crystal & space group & functional & remark & highest phonon wavenumber at q = 0 (without LO–TO splitting) [cm^-1] \\
\hline
monoclinic La2PtGa & P21/m & DFT (PBEsol) & without LO-TO splitting & 159 \\